Calculated properties

crystal  case  method  remark  log10[r_uptake(H-terminated SiGe)/r_uptake(SiOCH)] at 250 °C (lower bound)  log10[r_uptake(H-terminated SiGe)/r_uptake(SiOCH)] at 350 °C (lower bound)  upper bound on log10 of the uptake rate ratio of H-terminated SiGe to SiOCH at 250 °C  upper bound on log10 of the uptake rate ratio of H-terminated SiGe to SiOCH at 350 °C
Si0.5Ge0.5(100)-(2×1), with one H on each dimer atom versus methylated amorphous SiO2 (a model of SiOCH), with 2.8 Si-CH3 and 1.4 OH per nm²  initial uptake of tricarbonyl(2,3-dimethylbutadiene)ruthenium with no inhibitor, precursor partial pressure 10 Pa  transition-state theory on rev-vdW-DF2//r2SCAN+rVV10 (no better than guessing on published processes)  this method missed its lab check on sticking probabilities; first steps on ideal surfaces, not a film's selectivity; one patch of a glass that a learned potential made; the limits are for a further step that takes 1 s or no time; the slab may have a lower form; this approach missed its lab check on selectivity; uptake on H-terminated SiGe may be too low; uptake on SiOCH may be too low  -2.4  -1.6  0.0  0.8